Simulation summary

When Fe2Ni (No. 12) ((001) plane strained biaxially by -0.5%) is calculated with DFT-PBEsol, the density of states N(E) averaged over approximately E_F ± 0.2 eV is 0.963 states/eV per atom, the spin polarization P close to the Fermi level is -7.22 %, the maximum atom-resolved spin moment is 2.416 Bohr magnetons, the energy difference ΔE with respect to the unstrained lattice is 0.428 meV per atom and the mean in-plane normal stress in the tension-positive convention is -1.190 GPa.
When Zr3NbC4 (No. 221) is calculated with DFT (LDA), the density of states N(E) averaged over approximately E_F ± 0.2 eV is 0.233 states/eV per atom.
We ran DFT-r2SCAN on PtPd2NiSi4 (No. 6) ((001) plane strained biaxially by -2.4%) and found that its density of states N(E) averaged over approximately E_F ± 0.2 eV is 0.288 states/eV per atom.
When IrPdNi2Si4 (Pm) is calculated with DFT (LDA), the density of states N(E) averaged over approximately E_F ± 0.2 eV is 0.242 states/eV per atom.
When CdSnO2 (No. 123) is calculated with DFT-PBEsol, the density of states N(E) averaged over approximately E_F ± 0.2 eV is 0.132 states/eV per atom.
We ran WC on ordered Sn0.5Ge0.5 (No. 53) ((001) plane strained biaxially by +1%) and found that its density of states N(E) averaged over approximately E_F ± 0.2 eV is 0.112 states/eV per atom, its energy difference ΔE with respect to the unstrained lattice is 1.516 meV per atom and its mean in-plane normal stress in the tension-positive convention is 0.780 GPa.
We ran LDA+SOC on Pt3NiGeSi3 (No. 6) (under an applied pressure of 2.5 GPa) and found that its density of states N(E) averaged over approximately E_F ± 0.2 eV is 0.281 states/eV per atom.
When ScN (scandium mononitride) (No. 194) (initial symmetry P63/mmc) is calculated with DFT-r2SCAN, the density of states N(E) averaged over approximately E_F ± 0.2 eV is 0.037 states/eV per atom.
When Li2TiMoO6 (P4/mmm) (at 20 GPa) is calculated with DFT-r2SCAN (remark: doubtful), the density of states N(E) averaged over approximately E_F ± 0.2 eV is 0.042 states/eV per atom.
We ran DFT-PBEsol on PtCuAl4 (P4/mmm) and found that its density of states N(E) averaged over approximately E_F ± 0.2 eV is 0.359 states/eV per atom.
We ran DFT-PBEsol on In2PF (No. 129) and found that its density of states N(E) averaged over approximately E_F ± 0.2 eV is 0.206 states/eV per atom.
When Ta4VC5 (No. 166) ((0001) plane strained biaxially by -1%) is calculated with optB88-vdW, the density of states N(E) averaged over approximately E_F ± 0.2 eV is 0.390 states/eV per atom.
We ran DFT-PBEsol on Ba2CuS3 (P-6) (at 6 GPa) (remark: doubtful: the average over energy may be far from the value at the Fermi level itself, and can even change the other way) and found that its density of states N(E) averaged over approximately E_F ± 0.2 eV is 0.927 states/eV per atom.
We ran DFT-PBEsol on TiW3 (C2/m) (+2% uniaxial strain along [010]) and found that its density of states N(E) averaged over approximately E_F ± 0.2 eV is 0.691 states/eV per atom, its energy difference ΔE with respect to the unstrained lattice is 4.799 meV per atom and its longitudinal stress in uniaxial tension (+) or compression (−) is 5.024 GPa.
When LaSb2As3 (No. 187) is calculated with DFT-r2SCAN (remark: doubtful), the density of states N(E) averaged over approximately E_F ± 0.2 eV is 0.292 states/eV per atom.
We ran PBE+U on CuInO2 (P3m1) and found that its density of states N(E) averaged over approximately E_F ± 0.2 eV is 0.366 states/eV per atom and its avg. Fermi velocity v_F is 1.967 10⁵ m/s.